crystal; space group; method; remark; formation energy per atom [eV per atom]
HfVMoGa4; I-4m2; LDA; doubtful: it includes the strain energy of another functional's geometry; -0.3
Bi₃O₂Se₃; I4/mmm; r²SCAN+D3(BJ); -; -0.8